Zr₂Cr₃Ir (space group R3̄m, rhombohedral), on the lattice of Zr2V3Ir | r2SCAN (remark: without LO-TO splitting) | highest Γ-point phonon frequency: 279 cm⁻¹
In2Ga2NSb3 (space group P3m1), +2.4% shear strain between [11-20] and [0001] | r2SCAN (remark: without LO-TO splitting) | highest Γ-point phonon frequency: 508 cm⁻¹
In5P4Sb (space group Imm2), -3.6% biaxial strain in the (100) plane | r2SCAN (remark: without LO-TO splitting) | highest Γ-point phonon frequency: 353 cm⁻¹
NbWSe₄ (space group Cm, monoclinic) | r2SCAN+rVV10 (remark: without LO-TO splitting) | highest Γ-point phonon frequency: 298 cm⁻¹